{"compound": "Ba2CsPI2", "space_group": "P-6m2, hexagonal", "method": "PBE0", "calculated largest gap near EF [eV]": 2.469, "calculated energy of the lowest unoccupied state relative to the highest occupied state [eV]": 2.469}
{"compound": "m-HfO2", "system": "Zr atom occupying a Hf lattice site, 1 out of 8", "method": "DFT (PBE)", "calculated largest gap near EF [eV]": 4.068, "calculated energy of the lowest unoccupied state relative to the highest occupied state [eV]": 4.068, "expt.": "undoped HfO2 (monoclinic, P21/c): band gap 5.8 eV"}